First-principles data

Q: What does PET-MAD-S 1.6+D3(BJ) (machine-learned potential) give for the (001) facet of barite-type KO₄Cl (film thickness 10.9 Å)?
A: The surface energy is 0.24 J/m2.

Q: What does SevenNet-l3i5 (machine-learned potential) give for the (010) facet of orthorhombic tantalum niobium carbide (TaNb₂C₃) (space group Immm) (film thickness 9.0 Å)?
A: The surface energy is 1.54 J/m2.

Task: estimate the DFT-r2SCAN result for the (112̄0) facet of trigonal indium gallium antimonide (InGaSb₂) (space group P3m1) (film thickness 6.8 Å).
Answer: surface energy 0.43 J/m2

Task: estimate the DFT (LDA) result for the (100) surface of Ga3Al2As5 (space group Imm2) (6.1 Å film) (remark: doubtful: it includes the strain energy of another functional's geometry).
Answer: surface energy 0.91 J/m2